Computed values

r2SCAN+rVV10 predicts that the etch step (*O)3Si(OH) + HF(g) + NH3(g) → (*O)3SiF + H2O(g) + NH3(g) (HF replacing OH, with NH3 as the proton's relay) on (101̄0) face of α-quartz SiO₂ carrying 7.6 vicinal silanol groups per nm² (1.31 nm² surface cell) (remark: this method missed its lab check on barriers; a higher saddle may lie on the way; a proton is already shared or passed in the adsorbed state; the saddle covers only a later part of the step) has an activation barrier (from the adsorbed state) of 1.15 eV and an overall barrier (largest rise from any state to a later one, desorption included) of 1.86 eV.
HSE06 ΔSCF on r2SCAN+rVV10 geometries predicts that a surface Hf atom (bonded to 6 O, and to O of the adsorbate; 1.9 Å below the adsorbate-free surface's top heavy atom) beside reacted acetylacetone (enol) (split into C5H7O2 (on Hf) and H (on O)) on hydroxylated (1̄11) surface of monoclinic HfO₂ (2.3 terminal OH/nm², 2.3 bridging OH/nm², 2.3 H₂O/nm²) (θ = 0.76 nm⁻²) (remark: its lab check passed, but had no case like this; other products may be lower; less sure for a transition metal in a compound) has a core-level Hf 4f7/2 binding-energy shift (relative to the substrate's own line) of 0.32 eV.
LAK ΔSCF on r2SCAN geometries gives an O atom (neighbours Ga at 1.84 Å (which has 4 O), Ga at 1.84 Å (3 O), Zn at 1.89 Å (4 O); 2.61 Å from the defect) at an O vacancy holding one H (charge -1; as H on metal; the missing O was bonded to 3 Ga; nearest metals Ga at 1.8 Å, Ga at 1.8 Å, Ga at 1.9 Å, Zn at 3.6 Å and Ga at 3.6 Å) in amorphous Ga-Zn oxide (Ga:Zn = 5:1) (remark: not checked against measurements; a learned potential made the glass; metals trap two of the electrons; without the cell's charged background, about 0.2 eV higher per unit of positive charge) a core-level O 1s binding-energy shift (relative to its element's mean in the defect-free film) of -0.32 eV.
PBEsol ΔSCF on r2SCAN+rVV10 geometries gives a Si atom (bonded to O and 3 C) of intact adsorbed SiMe3(OMe) on clean C54-TiSi₂(001) slab (θ = 0.64 nm⁻²) (remark: not checked against measurements; the thin slab distorts; the surface is metastable, as it has a lower form; at best metastable, as a reacted form is lower; a bond of the surface opens; the hole is probably overscreened in this small cell) a core-level Si 2p3/2 binding-energy shift (relative to Si bonded to O and 3 C in gaseous SiMe3(OMe), after adding the adsorbate-free surface's work function) of -0.30 eV.
DD-r2SCAN predicts that Ti_{Hf}–Al_{Zr} in HZO (Pc) (alloy with ordered site occupancies, energetically preferred defect structure taken separately for each charge) (remark: the supercell may bias an open shell's anisotropy; not checked against measurements) has a slope of the formation energy with tensile biaxial strain in the (001) plane (charge -2, Fermi level at the valence band top) of 36 meV/% and a slope of the formation energy with tensile strain under uniaxial stress along [100] (charge -2, Fermi level at the valence band top) of -6 meV/%.
HSE06 predicts that N_{O}–Al_{La} in A-lanthanum oxide (energetically preferred configuration in each charge state) (remark: an unsure charge correction; not checked against measurements) has a relaxation volume (charge +4, Fermi level at the valence band top) of 10.9 Å³ and a relaxation volume (charge +4, Fermi level at the conduction band bottom) of 14.2 Å³.
ωB97M-V/SMD//B3LYP-D4 with no outer waters predicts that aqueous [Pb(C3H2O4)(OH)(H2O)2]⁻ (distorted seesaw, singlet, ligand bound by 1 carboxyl O; ligand, in any protonation state: malonate) has a HOMO energy of -9.527 eV, a LUMO energy (may be a diffuse state) of 0.823 eV, a continuum solvation energy of -360.6 kJ/mol and a dipole moment (about the center of mass) of 21.94 D.
r²SCAN gives an O atom (bonded to 4 In at 2.09 to 2.27 Å) in amorphous multicomponent oxide with In, Ga and Zn cations in a mole ratio of 10:1:1 (no defects, quench #7) (remark: such values missed their lab check; a learned potential made the glass) a quadrupole coupling C_Q of ¹⁷O of 2.58 MHz and a field-gradient asymmetry η of 0.56.
r2SCAN with HSE06 band edges predicts that the point defect Siᵢ in MgSe₄Zn₃ (P4̄3m) (alloy with ordered site occupancies, growth conditions best suited to forming the defect, μ_Si − μ_Si(elemental) = 0 eV) (remark: a lower state may be missing; not checked against measurements) has a formation energy with Fermi level at valence band top (charge +2) of 0.86 eV, a formation energy with Fermi level at valence band top (charge +1) of 2.23 eV, a formation energy with Fermi level at valence band top (charge 0) of 3.85 eV, a formation energy with Fermi level at valence band top (charge -1) of 6.46 eV, a formation energy with Fermi level at valence band top (charge -2) of 9.34 eV and a formation energy with Fermi level in mid gap of 3.50 eV.
PBE0-D3(BJ) on r2SCAN+rVV10 geometries gives the reaction Al-O + H2 → Al-H + H-O of one molecule with one Al-O bond in amorphous LaAlO3 (at one 1.81 Å bond picked as typical, with the attacked Al bonded to 5 O, and the leaving O to 2 Al and 1 La at angles of 114° and 125° to the bond) (remark: barely checked against measurements; a learned potential made the glass; other bonds change too; probably about 0.2 eV too low, to judge by coupled cluster on molecules; the search is unsure in glasses with a metal; the attacked bond doesn't fully break) a transition-state energy (relative to the free gas and the empty glass) of 2.22 eV.
PBEsol ΔSCF on HSE06 geometries predicts that a Si atom (bonded to 3 O at 1.58 to 1.60 Å and 1 F at 1.68 Å; bonded to the added F; 2.0 Å into the amorphous SiO2 from the interface at the Ga face (0001) of GaN) at an O vacancy with added F (charge +1; 1.0 Å into the amorphous SiO2 from the interface at the Ga face (0001) of GaN) in a stack of SiO2 on the polar faces of GaN (remark: atoms' shifts narrowly missed their lab check; one small model of the interface; the frozen core made Si's shifts 12% too large in test molecules) has a core-level Si 2p binding-energy shift (relative to the same atom without the defect) of 1.29 eV, an initial-state part of the Si 2p shift (relative to the same atom without the defect) of 1.12 eV and a final-state (screening) part of the Si 2p shift (relative to the same atom without the defect) of 0.17 eV.
binary-encounter-Bethe (BEB) theory on G0W0 levels//ωB97X-D3(BJ) predicts that gaseous RuCl2 (name: ruthenium dichloride) (remark: not checked against measurements) has a total electron-impact ionization cross section at 100 eV of 12.0 Å², a total electron-impact ionization cross section at 200 eV of 9.45 Å², a total electron-impact ionization cross section at 500 eV of 5.53 Å² and a total electron-impact ionization cross section at 1000 eV of 3.35 Å².
r2SCAN+rVV10 predicts that the etch step (*Si)2(*SiCl)SiCl → the surface without it + SiCl2(g) (SiCl2 leaving, with its neighbour's Cl; doped with P; P in place of a subsurface Si, two bonds from the site) on Cl-Si(100) surface (2×1, 1 Cl on each dimer atom) (1.18 nm² surface cell) (remark: for the first to leave a perfect terrace; for very heavy doping, and the dopant's effect is uncertain by about 0.1 eV) has a change in the cell's outward dipole (after the step, with any gaseous product gone, from the surface before the step) of -0.07 e Å.
rev-vdW-DF2 predicts that an ordered monolayer of the carboxylic acid C13H26O2 (R-COOH → RCOO* + ½ H2, R = dodecyl) on clean Ni(111) (5.5 × 10¹⁴ molecules/cm², 2 per cell) (remark: this kind of calculation missed its lab check; such tilts were far too large) has a mean tilt of the tails from the surface normal of 22 degrees.
r2SCAN + transition-state theory with r2SCAN vibrations predicts that Al₃Hf (I4/mmm) (off-stoichiometric, +0.2 at.% Hf, Strukturbericht D0_22) (remark: this method missed its lab check on diffusion in compounds; a lower path may exist) has a Arrhenius activation energy at 300 °C of the net-transport (not tracer) diffusivity of Hf (along c) of 3.37 eV, a log10 of the net-transport (not tracer) diffusivity of Hf in cm²/s at 100 °C (along c) of -48.4, a log10 of the net-transport (not tracer) diffusivity of Hf in cm²/s at 300 °C (along c) of -32.6, a log10 of the net-transport (not tracer) diffusivity of Hf in cm²/s at 400 °C (along c) of -28.2, a prefactor of the net-transport (not tracer) diffusivity of Hf (along c) of 0.001 cm²/s and an activation volume of the net-transport (not tracer) diffusivity of Hf (along c) of 0.78 atomic volumes.
RPBE predicts that bulk diffusion of silver in bcc molybdenum (remark: the same calculation in r2SCAN missed its lab check) has an activation energy including any defect formation of 3.53 eV.
HSE06 predicts that Vac_{As}–Ga_{As} in ZB gallium arsenide (charge 0, spin 1/2, about C1 symmetry, nucleus: As with 4 Ga at 2.45 to 2.47 Å, 4.21 Å from the atom with the most spin) (remark: the isotropic part lacks core polarization; in a test radical the isotropic part was over 25% off the all-electron value) has a principal ⁷⁵As hyperfine value (smallest in size) of 16.9 MHz, a principal ⁷⁵As hyperfine value (middle in size) of 18.4 MHz and a principal ⁷⁵As hyperfine value (largest in size) of 44.4 MHz.
HSE06 predicts that the point defect Alᵢ in w-aluminum nitride (total magnetization (μB): 0 for q = +1, 1 for q = 0) (remark: such barriers missed their lab check, and real ones can be far lower) has a classical capture barrier from the configuration-coordinate curves (electron capture at charge +1) of 0.04 eV and a Marcus capture barrier (electron capture at charge +1) of 0.04 eV.
r2SCAN-D4/SMD//B3LYP-D4 gives the H₃PO₄-aided Si-O hydrolysis step in aqueous etching of Al silicate (cluster model SiF₃-OAl(OH)₂(H₂O)) (3 additional explicit water molecules, 1 M etchant, associative mechanism) (remark: this method missed its lab check; the change with temperature is unreliable; the metal has fewer neighbors than in many solids, so may react far more easily than its film; the metal may hold too few waters; forms with a further bridge, which can be much lower, were left out) a log10 of the Eyring rate per bond in s⁻¹ (80 °C, 1 mol/L of etchant) of 5.1 and a log10 of the Eyring rate per bond in s⁻¹ (160 °C, 1 mol/L of etchant) of 6.2.
r²SCAN predicts that S migration by the interstitial mechanism in wurtzite BeO (P63mc) (path: the lowest for long-range travel along one line, charge +2) (remark: a rival form or path lies close; not checked against measurements) has a migration volume (positive if pressure raises the barrier) of 1.7 Å³, a slope of the migration barrier with tensile biaxial strain in the (001) plane of -95 meV/%, a slope of the migration barrier with tensile strain under uniaxial stress along [100] (minimum over orientations) of -49 meV/% and a slope of the migration barrier with tensile strain under uniaxial stress along [100] (maximum over orientations) of -19 meV/%.
RPBE on rescaled r2SCAN geometries predicts that the point defect Vac_{Nb}⁰ in niobium diboride (P6/mmm) (μ_Nb taken from the elemental phase) (remark: not checked against measurements; the real crystal is probably full of vacancies, unlike this ideal one) has a formation energy of 1.35 eV.
r2SCAN ΔSCF on r2SCAN+rVV10 geometries predicts that a surface Ge atom (bonded to 3 Ge, and to N of the adsorbate; 0.4 Å below the adsorbate-free surface's top heavy atom; one of 3 alike) beside reacted Sn(NMe2)4 (split into C6H18N3Sn (on Ge) and C2H6N (on Ge)) on bare Ge(100) in the p(2×2) buckled-dimer reconstruction (θ = 0.78 nm⁻²) (remark: its lab check passed, but had no case like this; a 3p hole stands in for the 3d one; other products may be lower) has a core-level Ge 3d5/2 binding energy (from the vacuum level of the adsorbate-free surface, calibrated to one measured line) of 34.13 eV, a core-level Ge 3d5/2 binding-energy shift (relative to the substrate's own line) of 0.33 eV, an initial-state part of the Ge 3d5/2 shift (relative to the substrate's own line) of 0.14 eV and a final-state (screening) part of the Ge 3d5/2 shift (relative to the substrate's own line) of 0.19 eV.
r²SCAN gives an O atom (bonded to 2 In and 2 Zn; 2.90 Å from the defect) at an O vacancy with one H 2.8 Å away (charge -1; as H on metal; the missing O was bonded to 3 In; the metals nearest to the vacant site are In at 1.4 Å, Zn at 2.0 Å, Zn at 2.4 Å, In at 2.5 Å and Zn at 3.2 Å) in In-Zn-O in the amorphous phase (In:Zn at. ratio 2:1) (remark: not checked against measurements; a learned potential made the glass; the structure isn't a minimum in HSE06; it may ionize in a larger cell; metals trap two of the electrons, and in HSE06 such forms are almost never as stable as charge +1; without the cell's charged background, about 0.2 eV higher per unit of positive charge; with the core hole its sign may differ) an initial-state O 1s binding-energy shift (relative to its element's mean in the defect-free film) of 0.70 eV and an initial-state O 1s binding-energy shift (relative to the same atom without the defect) of 0.14 eV.
RPBE on r2SCAN geometries gives Pd diffusion by exchange with a vacancy in zirconium nitride (Fm3̄m) (N-site substitutional–vacancy pair, vacancy also on the N site) (remark: not checked against measurements) a solute-vacancy binding energy (positive if they attract) of 0.02 eV.